crystal & theory & remark & log10 of the forward rate constant in s⁻¹ at 200 °C, per site at unit coverages & log10 of the forward rate constant in s⁻¹ at 300 °C, per site at unit coverages & log10 of the forward rate constant in s⁻¹ at 400 °C, per site at unit coverages & log10 of the reverse rate constant in s⁻¹ at 300 °C, per site at unit coverages \\
\hline
Langmuir–Hinshelwood step cyclo[C(C(CH)(CH$_{2}$))CH(O)CHC(C)CHCH](a) + O(a) → cyclo[C(C(C)(CH$_{2}$))CH(O)CHC(C)CHCH](a) + OH(a) over Ru(0001) & harmonic transition-state theory on r2SCAN+rVV10//rev-vdW-DF2 & the same calculation in rev-vdW-DF2 missed its lab check on barriers & -3.0 & -0.2 & 1.8 & 3.7 \\